Q: What does TPSS give for CsF6Os in R-3m (uniaxial [1-100] strain of -0.5%)?
A: The magnetization M is 0.38 μB per atom.

Q: What does N12 give for MnPt7 in I4/mmm (uniaxial [110] strain of +1%)?
A: The magnetization M is 0.59 μB per atom.

Q: What does rVV10 give for IrPu2 in P-62m?
A: The magnetization M is 3.72 μB per atom.

Q: What does DFT-r2SCAN give for AgBaCoNaO8V2 in P3m1?
A: The magnetization M is 0.21 μB per atom.

Q: What does PBEsol+SOC give for AgEuGa3 in I4mm (remark: not the ground state)?
A: The magnetization M is 1.36 μB per atom.

Task: estimate the HISS result for CsCl-type AlFe (uniaxial [110] strain of -1%) (remark: doubtful: the cells may be in different spin or electronic states, so their differences needn't come from the stated change).
Answer: magnetization M 0.45 μB per atom

Task: estimate the DFT (LDA) result for Au2InMn in Fm-3m (cell parameters taken from MgMnAu2).
Answer: magnetization M 0.92 μB per atom

Q: What does DFT-PBEsol give for CuNpOSb in P4/nmm?
A: The magnetization M is 0.82 μB per atom.

Task: estimate the DFT-r2SCAN result for Fe4NiPt4 in I4/mmm (under 8 GPa pressure).
Answer: magnetization M 1.60 μB per atom

Q: What does DFT-r2SCAN give for Al2FeIr2MnNb2 in P-4m2 (biaxially strained by +0.75% in the (001) plane)?
A: The magnetization M is 0.65 μB per atom.

Task: estimate the WC result for Co2Ni4PdPt in Pmm2.
Answer: magnetization M 0.89 μB per atom

Task: estimate the r2SCAN+rVV10 result for C14H12CoN2O10 in P-1 (under 2 GPa pressure) (remark: doubtful).
Answer: magnetization M 0.08 μB per atom

Q: What does DFT-PBEsol give for Cd2FePt3 in P4/mmm (cell parameters taken from FePt3Zn2)?
A: The magnetization M is 0.56 μB per atom.

Task: estimate the AM05 result for FeGaHfPd in I-4m2 ([001]–[110] shear strain: +3.6%).
Answer: magnetization M 0.00 μB per atom

Task: estimate the r2SCAN-L result for Al3Pd2U in P6/mmm (remark: not the ground state).
Answer: magnetization M 0.42 μB per atom

Q: What does DFT-r2SCAN give for MnOsSi2 in P21 (at 12 GPa)?
A: The magnetization M is 0.25 μB per atom.